Relaxed structures from a DFT study of these cases:
- an O vacancy with added H and F near the interface of monoclinic HfO2(001) on amorphous SiO2
- an O vacancy near the interface of monoclinic HfO2(001) on amorphous SiO2

They can include metastable forms and reference structures, such as a clean host or a free molecule. Learned potentials proposed many of the starting structures, and made any amorphous part.

A periodic cell (FHHf50O177Si39, charge -2), relaxed in r2SCAN:
268
Lattice="11.4649 0 0 0.1224 11.5557 0 0 0 26.6217" pbc="T T T"
O 10.49 1.836 0.107
O 0.522 4.089 0.057
O 2.867 8.653 0.102
O 7.924 8.843 0.121
O 3.446 11.329 0.083
O 1.157 6.738 0.2
O 6.157 4.178 0.298
O 2.773 2.304 0.514
O 9.63 5.302 0.527
O 0.574 9.317 0.524
O 7.442 0.234 0.668
Hf 5.658 11.411 0.737
O 5.436 7.009 0.791
Hf 3.521 6.787 0.986
Hf 9.982 9.024 0.995
Hf 0.775 2.238 1.233
Hf 7.757 4.491 1.256
Hf 9.12 0.789 1.429
Hf 4.736 3.205 1.401
Hf 0.129 5.591 1.598
Hf 2.404 10.111 1.564
O 3.602 4.892 1.734
Hf 6.818 7.981 1.7
O 1.185 0.319 1.768
O 8.302 2.682 1.797
O 5.85 9.717 1.888
O 10.619 7.357 1.995
O 5.481 1.449 2.365
O 10.133 10.688 2.405
O 0.916 3.778 2.544
O 7.752 6.164 2.472
O 3.296 8.365 2.572
O 10.812 1.755 2.739
O 8.611 8.676 2.73
O 6.292 4.021 2.819
O 1.697 6.287 2.799
O 3.879 10.983 2.752
O 3.564 2.867 3.239
O 10.351 5.134 3.248
O 8.176 0.578 3.331
O 1.263 9.753 3.284
O 5.91 7.595 3.524
Hf 0.21 0.015 3.673
Hf 7.149 2.307 3.713
Hf 2.621 4.625 3.709
Hf 9.494 6.981 3.733
Hf 4.841 9.359 3.764
Hf 3.981 1.059 4.047
Hf 8.666 10.297 4.133
Hf 10.864 3.358 4.176
Hf 6.325 5.684 4.197
Hf 1.782 7.94 4.151
O 1.94 0.805 4.386
O 6.651 10.07 4.436
O 8.857 3.094 4.468
O 4.324 5.409 4.451
O 11.234 7.576 4.547
O 5.882 1.314 5.039
O 1.326 3.645 5.093
O 8.237 5.93 5.126
O 10.561 10.559 5.054
O 3.66 8.257 5.161
O 11.15 1.474 5.327
O 4.365 10.736 5.336
O 6.604 3.782 5.377
O 2.072 6.09 5.402
O 8.953 8.386 5.368
O 3.604 2.028 5.907
O 1.37 8.961 5.931
O 10.511 4.342 5.997
O 8.292 11.203 6
O 5.964 6.546 6.069
Hf 1.595 1.742 6.295
Hf 6.271 10.947 6.326
Hf 8.479 4.045 6.374
Hf 3.931 6.351 6.395
Hf 10.85 8.625 6.358
Hf 9.909 0.421 6.744
Hf 5.331 2.743 6.739
Hf 0.792 5.078 6.81
Hf 7.705 7.329 6.818
Hf 3.113 9.657 6.767
O 8.866 2.169 7.017
O 6.656 9.069 7.033
O 2.119 11.437 7.011
O 4.352 4.517 7.11
O 11.319 6.866 7.21
O 6.221 1.031 7.659
O 1.664 3.343 7.695
O 10.892 10.255 7.664
O 8.602 5.626 7.782
O 4.007 7.947 7.758
O 0.102 1.299 7.917
O 4.783 10.518 7.92
O 7.001 3.627 7.995
O 2.464 5.916 8.041
O 9.345 8.184 8.023
O 4.299 2.438 8.536
O 2.035 9.312 8.534
O 8.954 0.149 8.624
O 11.267 4.78 8.641
O 6.693 7.026 8.696
Hf 7.93 1.91 8.936
Hf 5.648 8.783 8.94
Hf 1.097 11.133 8.884
Hf 3.334 4.207 8.996
Hf 10.233 6.512 9.093
Hf 4.753 0.614 9.319
Hf 0.157 2.915 9.359
Hf 9.374 9.807 9.383
Hf 7.123 5.18 9.495
Hf 2.502 7.555 9.501
O 2.724 0.293 9.602
O 9.613 2.803 9.556
O 7.37 9.611 9.579
O 5.09 4.888 9.848
O 0.536 7.091 9.933
O 6.656 0.854 10.247
O 11.303 10.105 10.235
O 2.049 3.185 10.295
O 8.981 5.464 10.436
O 4.447 7.73 10.384
O 0.456 0.979 10.502
O 5.111 10.23 10.497
O 7.361 3.307 10.59
O 2.831 5.601 10.669
O 9.705 7.944 10.715
O 4.344 1.61 11.066
O 2.119 8.766 11.154
O 8.969 10.697 11.224
O 11.271 3.813 11.265
Hf 2.341 1.214 11.483
O 6.708 6.026 11.509
F 9.496 1.522 11.64
Hf 6.995 10.385 11.57
Hf 9.235 3.57 11.674
Hf 4.714 5.862 11.671
Hf 0.143 8.194 11.755
Hf 10.778 11.383 11.815
Hf 6.212 2.143 11.924
Hf 3.903 9.438 11.956
Hf 1.547 4.559 12.064
O 7.34 8.6 12.199
Hf 8.421 6.992 12.307
O 2.996 11.118 12.274
O 5.04 3.861 12.551
O 1.463 6.835 12.652
O 6.679 0.415 12.839
O 2.545 2.865 12.826
O 11.058 9.738 12.804
O 4.041 7.59 12.964
O 0.635 0.649 13.112
O 7.761 2.768 13.105
O 9.198 5.034 13.055
O 10.482 7.033 13.159
O 5.381 10.196 13.182
O 3.257 5.319 13.329
O 4.798 1.63 13.621
Si 3.993 3.073 13.567
O 0.391 4.738 13.635
Si 2.748 6.834 13.624
H 9.034 0.717 13.9
Si 10.502 5.536 13.914
Si 5.437 0.066 14.09
Si 8.999 2.231 14.195
O 1.737 9.848 14.238
O 8.082 7.022 14.329
Si 0.974 11.325 14.447
O 3.742 3.461 15.082
O 2.427 7.437 15.099
O 4.32 11.17 15.113
O 11.022 11.053 15.213
O 6.483 0.393 15.325
O 1.807 0.513 15.54
O 10.323 5.348 15.519
Si 1.793 8.87 15.544
O 9.157 9.106 15.529
O 8.267 2.256 15.733
Si 8.287 7.734 15.732
O 0.274 8.696 16.064
Si 10.514 9.778 16.067
Si 3.18 11.236 16.191
Si 6.929 1.57 16.32
O 6.843 8.021 16.392
O 5.806 2.749 16.546
Si 4.449 3.606 16.506
O 2.679 9.72 16.609
O 4.653 5.203 16.709
Si 10.204 5.831 17.047
O 9.01 6.91 16.973
O 3.507 0.442 17.547
O 0.129 6.52 17.514
O 3.36 3.105 17.596
O 4.598 7.751 17.584
O 10.253 10.27 17.576
Si 6.086 8.4 17.743
O 7.11 0.899 17.809
Si 4.181 6.21 17.877
O 6.228 9.992 17.877
O 9.967 4.695 18.228
O 2.608 6.111 18.152
Si 3.033 1.739 18.378
O 1.455 1.623 18.704
Si 1.153 6.413 18.743
Si 6.951 11.159 18.731
Si 9.989 10.606 19.112
O 4.986 5.709 19.192
O 6.639 7.764 19.157
O 8.389 10.71 19.372
O 10.644 0.413 19.491
O 1.207 7.782 19.585
O 3.909 1.79 19.73
Si 10.69 4.41 19.677
O 0.628 5.225 19.713
Si 0.332 1.472 19.858
O 5.879 11.401 19.926
O 11.019 2.871 19.991
Si 6.126 6.494 20.013
O 10.649 9.442 20.04
O 7.369 5.521 20.311
Si 0.654 8.954 20.517
O 1.754 10.158 20.473
Si 4.755 0.831 20.704
O 9.777 4.891 20.934
O 1.111 1.028 21.236
O 5.426 6.863 21.447
O 5.78 1.753 21.54
Si 8.305 5.06 21.542
O 3.615 0.034 21.583
Si 2.137 11.271 21.604
O 5.186 4.238 21.974
O 7.712 3.642 22.131
O 0.547 8.47 22.068
Si 6.213 3.047 22.373
Si 5.008 5.747 22.545
O 8.284 6.233 22.687
O 1.669 10.627 23.043
O 3.524 5.873 23.115
Si 0.72 9.334 23.423
O 5.986 5.87 23.83
O 6.057 2.534 23.913
Si 7.381 6.635 23.992
O 10.739 9.798 23.956
O 10.128 0.698 24.332
O 7.096 8.195 24.267
O 11.237 2.987 24.42
O 1.698 4.703 24.369
O 8.256 10.436 24.517
O 3.533 1.457 24.592
Si 3.208 5.209 24.573
O 1.322 8.416 24.607
O 10.693 5.501 24.759
Si 9.791 10.769 24.815
Si 4.806 2.462 24.917
O 4.129 3.919 24.937
Si 0.323 4.366 25.073
Si 11.091 1.611 25.211
O 8.131 6.039 25.302
Si 7.252 9.435 25.321
O 1.127 1.064 25.656
O 3.441 6.255 25.721
O 5.922 10.22 25.738
Si 9.673 6.223 25.782
Si 2.759 1.102 25.979
O 10.125 7.733 26.003
Si 1.368 8.226 26.207
O 5.218 1.848 26.379
O 9.966 10.769 26.428

A periodic cell (FHHf50O177Si39, charge +2), relaxed in HSE06:
268
Lattice="11.4649 0 0 0.1224 11.5557 0 0 0 26.6217" pbc="T T T"
O 0.521 4.084 0.027
O 10.494 1.831 0.071
O 2.894 8.654 0.062
O 7.957 8.864 0.096
O 3.457 11.331 0.083
O 1.217 6.733 0.227
O 6.128 4.159 0.287
O 2.783 2.305 0.497
O 9.651 5.295 0.54
O 0.605 9.306 0.494
O 7.464 0.287 0.59
Hf 5.7 11.422 0.624
O 5.497 7.032 0.722
Hf 3.586 6.801 0.882
Hf 10.011 9.031 0.943
Hf 0.782 2.252 1.182
Hf 7.738 4.521 1.206
Hf 9.129 0.815 1.37
Hf 4.707 3.207 1.355
Hf 2.413 10.114 1.519
Hf 0.134 5.599 1.559
O 3.613 4.938 1.744
Hf 6.84 8.026 1.652
O 1.195 0.331 1.758
O 8.308 2.721 1.794
O 5.859 9.762 1.87
O 10.642 7.374 1.996
O 5.474 1.485 2.354
O 7.754 6.197 2.444
O 10.133 10.722 2.384
O 0.914 3.797 2.519
O 3.291 8.38 2.546
O 10.826 1.774 2.717
O 8.628 8.7 2.717
O 6.31 4.062 2.806
O 1.653 6.292 2.838
O 3.85 10.989 2.774
O 3.541 2.884 3.206
O 10.335 5.147 3.227
O 8.145 0.588 3.258
O 1.254 9.766 3.253
O 5.894 7.615 3.468
Hf 0.229 0.027 3.614
Hf 7.154 2.325 3.641
Hf 2.631 4.655 3.656
Hf 9.514 6.999 3.682
Hf 4.846 9.382 3.707
Hf 3.981 1.087 3.991
Hf 10.867 3.385 4.115
Hf 6.333 5.729 4.135
Hf 1.776 7.962 4.092
Hf 8.685 10.341 4.068
O 1.943 0.835 4.394
O 8.864 3.057 4.506
O 4.333 5.429 4.467
O 6.672 10.065 4.452
O 11.231 7.62 4.556
O 5.871 1.358 5.023
O 10.556 10.6 5.039
O 1.311 3.68 5.083
O 8.225 5.976 5.099
O 3.65 8.292 5.138
O 11.164 1.518 5.331
O 4.392 10.765 5.326
O 6.616 3.827 5.368
O 2.074 6.119 5.403
O 8.968 8.434 5.389
O 3.607 2.096 5.883
O 10.506 4.432 5.924
O 1.377 9.015 5.906
O 8.299 11.375 5.908
O 5.976 6.655 6.03
Hf 1.612 1.798 6.24
Hf 6.303 11.024 6.249
Hf 8.5 4.116 6.299
Hf 3.949 6.407 6.321
Hf 10.874 8.678 6.314
Hf 9.918 0.495 6.671
Hf 5.33 2.804 6.672
Hf 0.773 5.111 6.733
Hf 3.121 9.715 6.69
Hf 7.71 7.404 6.759
O 2.127 11.497 7.015
O 4.39 4.588 7.128
O 6.755 9.196 7.107
O 9.02 2.326 7.173
O 11.278 6.884 7.191
O 10.875 10.358 7.647
O 6.243 1.12 7.654
O 1.653 3.416 7.7
O 8.568 5.719 7.749
O 4.028 8.023 7.741
O 4.809 10.587 7.905
O 0.116 1.349 7.966
O 7.022 3.687 7.973
O 2.473 5.969 8
O 9.373 8.258 8.104
O 8.832 0.177 8.509
O 4.301 2.494 8.519
O 2.037 9.373 8.474
O 11.124 4.731 8.591
O 6.665 7.105 8.671
Hf 1.121 11.171 8.83
Hf 7.925 1.971 8.896
Hf 3.326 4.256 8.921
Hf 5.697 8.882 8.905
Hf 10.241 6.545 9.026
Hf 4.761 0.66 9.229
Hf 0.169 2.943 9.349
Hf 2.566 7.603 9.342
Hf 9.368 9.969 9.296
Hf 7.042 5.255 9.367
O 2.742 0.356 9.591
O 7.423 9.62 9.73
O 0.57 7.187 9.768
O 5.055 4.967 9.867
O 9.645 2.495 9.985
O 11.281 10.105 10.205
O 6.632 0.921 10.258
O 2.019 3.23 10.285
O 8.885 5.459 10.361
O 4.46 7.802 10.373
O 7.311 3.407 10.518
O 5.16 10.31 10.495
O 0.475 0.986 10.603
O 2.789 5.691 10.631
O 9.798 7.748 10.937
O 4.367 1.667 11.038
O 2.164 8.858 11.016
O 11.283 4.028 11.207
O 9.011 11.029 11.151
Hf 2.385 1.279 11.423
Hf 9.26 3.843 11.514
O 6.664 6.175 11.549
Hf 0.257 8.316 11.502
Hf 4.643 6.025 11.619
Hf 7.054 10.543 11.59
Hf 6.14 2.297 11.776
Hf 3.861 9.554 11.878
Hf 10.836 11.349 11.875
Hf 1.573 4.631 12.021
Hf 8.296 7.059 12.334
O 7.49 8.829 12.338
O 2.85 11.156 12.278
O 5.028 3.92 12.559
O 1.245 6.956 12.68
O 11.019 9.665 12.743
O 2.561 2.917 12.786
O 7.066 0.755 12.916
O 7.906 2.983 12.916
O 3.872 7.788 12.944
O 9.642 5.279 13.022
O 5.389 10.565 13.068
O 3.218 5.491 13.222
O 0.451 0.686 13.353
F 9.395 0.683 13.465
O 4.771 1.657 13.595
O 10.271 2.933 13.608
Si 3.98 3.135 13.564
Si 2.608 6.959 13.601
H 11.01 2.296 13.688
Si 8.145 1.646 13.798
O 0.672 4.702 13.797
Si 10.602 4.503 14.129
Si 5.003 0.113 14.236
O 8.122 6.943 14.289
O 1.533 9.878 14.391
Si 0.74 11.305 14.667
O 3.835 11.191 15.021
O 3.756 3.535 15.064
O 2.33 7.467 15.099
O 10.769 10.934 15.323
O 6.088 0.264 15.41
O 8 1.847 15.372
O 9.107 8.916 15.61
O 10.296 4.591 15.693
Si 1.671 8.846 15.652
O 1.475 0.468 15.847
Si 8.326 7.503 15.777
O 0.191 8.618 16.226
Si 10.389 9.644 16.229
Si 6.719 1.43 16.334
Si 2.923 11.216 16.344
O 5.79 2.745 16.503
Si 4.429 3.639 16.526
O 6.91 7.723 16.492
O 4.638 5.214 16.744
O 2.579 9.667 16.721
O 9.153 6.556 16.806
Si 10.271 5.437 17.089
O 0.235 6.131 17.391
O 3.48 0.444 17.559
O 3.361 3.075 17.579
O 4.663 7.739 17.666
O 10.073 10.114 17.71
O 7.094 0.817 17.761
Si 6.191 8.283 17.814
O 6.441 9.869 17.844
Si 4.222 6.205 17.965
O 2.66 6.137 18.276
Si 3.031 1.748 18.43
O 9.973 4.5 18.389
O 1.464 1.654 18.747
Si 1.135 6.291 18.732
Si 6.973 11.091 18.76
O 5.086 5.645 19.205
O 6.739 7.688 19.227
Si 9.959 10.605 19.23
O 10.683 0.401 19.401
O 0.932 7.718 19.445
O 8.377 10.811 19.515
O 3.936 1.781 19.746
Si 10.739 4.31 19.838
O 0.665 5.137 19.758
O 5.802 11.333 19.827
Si 0.361 1.407 19.912
Si 6.215 6.408 20.066
O 11.072 2.788 20.192
O 10.613 9.493 20.197
O 7.451 5.434 20.358
O 1.788 9.985 20.448
Si 0.608 8.859 20.518
Si 4.759 0.768 20.697
O 9.845 4.841 21.069
O 1.136 0.853 21.229
O 5.823 1.655 21.517
O 5.489 6.787 21.472
O 3.757 11.488 21.536
Si 8.349 4.972 21.619
Si 2.175 11.106 21.575
O 5.245 4.163 21.968
O 0.557 8.332 22.053
O 7.756 3.537 22.153
Si 6.25 2.954 22.357
Si 5.04 5.665 22.546
O 8.286 6.135 22.765
O 1.727 10.475 23.014
O 3.537 5.789 23.057
Si 0.74 9.22 23.393
O 6.052 2.455 23.894
O 5.968 5.811 23.866
O 10.782 9.743 23.934
Si 7.361 6.571 24.032
O 10.173 0.658 24.29
O 1.682 4.709 24.344
O 7.109 8.14 24.271
O 11.244 2.968 24.389
Si 3.205 5.166 24.519
O 8.298 10.391 24.463
O 3.526 1.413 24.569
O 1.323 8.314 24.592
O 10.665 5.472 24.749
Si 9.831 10.731 24.762
Si 4.793 2.423 24.874
O 4.106 3.871 24.912
Si 0.312 4.35 25.036
Si 11.101 1.593 25.173
Si 7.289 9.409 25.268
O 8.104 6.01 25.375
O 1.134 1.079 25.674
O 3.467 6.215 25.665
O 5.962 10.203 25.692
Si 9.667 6.196 25.782
Si 2.768 1.096 25.963
O 10.14 7.696 26.016
Si 1.394 8.203 26.185
O 5.196 1.829 26.353
O 9.986 10.754 26.386

A periodic cell (FHHf50O177Si39, charge +2), relaxed in HSE06:
268
Lattice="11.4649 0 0 0.1224 11.5557 0 0 0 26.6217" pbc="T T T"
O 0.529 4.089 0.041
O 10.501 1.838 0.091
O 2.886 8.656 0.079
O 7.951 8.854 0.091
O 3.458 11.337 0.089
O 1.196 6.745 0.219
O 6.152 4.162 0.301
O 2.791 2.311 0.51
O 9.647 5.305 0.523
O 0.599 9.32 0.502
O 7.46 0.278 0.607
Hf 5.697 11.415 0.646
O 5.475 7.031 0.736
Hf 3.567 6.799 0.918
Hf 10.008 9.029 0.951
Hf 0.79 2.249 1.199
Hf 7.759 4.506 1.226
Hf 9.13 0.806 1.384
Hf 4.725 3.206 1.374
Hf 2.414 10.114 1.532
Hf 0.136 5.598 1.566
Hf 6.833 8.015 1.651
O 1.201 0.329 1.772
O 8.315 2.706 1.81
O 3.624 4.927 1.76
O 5.861 9.751 1.882
O 10.64 7.368 1.998
O 5.479 1.474 2.369
O 7.753 6.188 2.448
O 10.136 10.713 2.396
O 0.917 3.792 2.532
O 3.293 8.374 2.559
O 10.831 1.765 2.728
O 8.625 8.69 2.706
O 6.313 4.044 2.817
O 1.67 6.285 2.83
O 3.858 10.979 2.783
O 3.545 2.868 3.22
O 10.33 5.131 3.221
O 8.145 0.574 3.27
O 1.255 9.753 3.262
O 5.895 7.599 3.474
Hf 0.226 0.015 3.626
Hf 7.151 2.307 3.66
Hf 2.634 4.638 3.669
Hf 9.506 6.986 3.68
Hf 4.847 9.365 3.724
Hf 3.983 1.071 4.008
Hf 10.868 3.371 4.127
Hf 6.326 5.712 4.144
Hf 1.78 7.95 4.105
Hf 8.678 10.322 4.072
O 1.946 0.809 4.407
O 8.867 3.046 4.51
O 4.333 5.407 4.48
O 6.669 10.045 4.461
O 11.235 7.588 4.557
O 5.871 1.334 5.039
O 10.555 10.567 5.044
O 1.313 3.653 5.098
O 8.222 5.951 5.101
O 3.653 8.265 5.153
O 11.162 1.485 5.331
O 4.392 10.736 5.347
O 6.613 3.799 5.378
O 2.078 6.091 5.413
O 8.961 8.408 5.356
O 3.606 2.072 5.896
O 10.51 4.415 5.937
O 1.381 8.998 5.915
O 8.297 11.342 5.913
O 5.969 6.63 6.034
Hf 1.61 1.761 6.252
Hf 8.498 4.084 6.307
Hf 3.946 6.38 6.347
Hf 10.869 8.666 6.297
Hf 6.301 10.996 6.267
Hf 9.919 0.451 6.686
Hf 5.326 2.777 6.693
Hf 0.791 5.073 6.748
Hf 7.709 7.383 6.747
Hf 3.127 9.674 6.719
O 2.151 11.466 7.035
O 4.382 4.559 7.144
O 6.755 9.171 7.119
O 9.007 2.277 7.16
O 11.337 6.879 7.208
O 10.893 10.32 7.643
O 6.235 1.085 7.672
O 1.66 3.382 7.717
O 8.578 5.696 7.745
O 4.024 7.985 7.763
O 0.119 1.319 7.948
O 4.809 10.553 7.934
O 7.033 3.656 7.974
O 2.462 5.939 8.037
O 9.381 8.236 8.011
O 8.827 0.107 8.519
O 4.299 2.456 8.539
O 2.039 9.326 8.514
O 11.129 4.706 8.6
O 6.664 7.071 8.654
Hf 1.128 11.141 8.837
Hf 7.92 1.901 8.879
Hf 5.688 8.845 8.917
Hf 3.323 4.223 8.95
Hf 10.275 6.546 8.969
Hf 4.743 0.625 9.272
Hf 9.395 9.87 9.315
Hf 0.172 2.901 9.354
Hf 7.056 5.241 9.355
Hf 2.528 7.567 9.415
O 2.748 0.296 9.647
O 5.09 4.937 9.848
O 7.438 9.514 9.778
O 9.633 2.439 9.94
O 0.552 7.101 9.899
O 11.29 10.11 10.183
O 6.64 0.857 10.284
O 2.006 3.199 10.312
O 8.927 5.502 10.369
O 4.446 7.759 10.386
O 0.496 0.984 10.541
O 7.31 3.369 10.517
O 5.185 10.242 10.526
O 2.84 5.609 10.649
O 9.723 7.924 10.705
O 4.373 1.656 11.068
O 2.134 8.802 11.122
O 11.235 3.922 11.241
O 9.013 10.993 11.171
Hf 9.208 3.817 11.442
Hf 2.361 1.224 11.496
O 6.73 6.176 11.517
Hf 4.723 5.955 11.613
Hf 7.099 10.434 11.624
Hf 0.196 8.183 11.69
Hf 6.176 2.198 11.791
Hf 10.859 11.373 11.784
Hf 3.879 9.467 11.893
Hf 1.579 4.589 12.039
Hf 8.507 7.069 12.177
O 3.033 11.143 12.308
O 7.625 8.763 12.46
O 5.116 3.867 12.551
O 1.476 6.833 12.623
O 11.082 9.739 12.713
O 2.6 2.898 12.821
O 7.953 2.91 12.925
O 7.204 0.625 12.954
O 4.029 7.694 12.987
O 9.257 5.052 13.06
O 5.474 10.492 13.098
O 0.675 0.616 13.15
O 10.465 7.087 13.18
O 3.316 5.372 13.277
F 9.688 1.163 13.361
O 4.852 1.612 13.596
Si 4.043 3.114 13.552
O 0.407 4.743 13.627
Si 2.758 6.867 13.614
Si 8.194 1.589 13.801
Si 10.558 5.59 13.921
Si 5.055 0.053 14.242
O 1.634 9.815 14.286
O 7.986 6.817 14.489
Si 0.842 11.263 14.487
H 7.756 5.893 14.634
O 3.904 11.108 15.039
O 3.857 3.476 15.069
O 2.369 7.409 15.085
O 10.815 10.952 15.091
O 6.128 0.239 15.429
O 8.094 1.756 15.384
O 10.309 5.375 15.51
O 9.059 8.973 15.477
Si 1.682 8.803 15.566
O 1.507 0.416 15.726
Si 8.245 7.66 15.918
O 0.149 8.621 16.022
Si 10.399 9.702 16.033
Si 6.786 1.39 16.345
Si 2.919 11.166 16.305
O 5.903 2.739 16.504
Si 4.518 3.597 16.526
O 6.787 7.917 16.48
O 2.522 9.628 16.686
O 4.728 5.178 16.751
Si 10.256 5.768 17.089
O 9.016 6.82 17.061
O 3.445 0.388 17.54
O 0.167 6.468 17.53
O 10.114 10.212 17.513
O 3.439 3.027 17.561
O 4.562 7.716 17.656
O 7.128 0.797 17.79
Si 6.044 8.351 17.846
Si 4.193 6.157 17.94
O 6.261 9.934 17.909
O 2.623 5.995 18.149
O 10.01 4.6 18.206
Si 3.048 1.71 18.402
O 1.476 1.66 18.708
Si 1.186 6.322 18.778
Si 6.98 11.083 18.796
Si 10.014 10.544 19.085
O 5.007 5.659 19.234
O 6.638 7.721 19.216
O 10.711 0.337 19.376
O 8.426 10.677 19.409
O 1.256 7.683 19.615
O 3.963 1.734 19.709
Si 10.7 4.326 19.693
O 0.646 5.119 19.704
Si 0.344 1.417 19.845
O 10.709 9.362 19.94
O 5.902 11.359 19.95
O 10.979 2.78 19.996
Si 6.145 6.436 20.069
O 7.393 5.47 20.32
Si 0.69 8.884 20.508
O 1.792 10.081 20.46
Si 4.774 0.79 20.732
O 9.791 4.849 20.919
O 1.115 0.945 21.202
O 5.796 1.719 21.546
O 5.45 6.83 21.48
Si 8.328 5.005 21.554
Si 2.152 11.201 21.592
O 3.744 11.551 21.573
O 5.234 4.21 21.988
O 7.748 3.582 22.127
O 0.52 8.438 22.056
Si 6.246 3.008 22.38
Si 5.03 5.709 22.569
O 8.297 6.173 22.697
O 1.682 10.574 23.026
O 3.535 5.827 23.097
Si 0.721 9.296 23.41
O 6.075 2.499 23.915
O 5.994 5.855 23.857
Si 7.396 6.608 23.988
O 10.754 9.776 23.959
O 7.138 8.175 24.237
O 10.161 0.685 24.313
O 11.233 2.984 24.404
O 1.703 4.677 24.352
Si 3.211 5.173 24.548
O 8.276 10.436 24.487
O 3.544 1.436 24.582
O 1.327 8.38 24.593
O 10.705 5.5 24.75
Si 9.808 10.765 24.789
Si 4.814 2.442 24.896
O 4.134 3.893 24.934
Si 0.326 4.357 25.05
Si 11.102 1.611 25.192
O 8.142 6.034 25.314
Si 7.283 9.421 25.273
O 1.141 1.096 25.678
O 3.447 6.22 25.697
O 5.949 10.195 25.706
Si 9.686 6.213 25.77
Si 2.777 1.108 25.972
O 10.152 7.715 26.013
Si 1.387 8.219 26.188
O 5.212 1.835 26.369
O 9.973 10.772 26.411
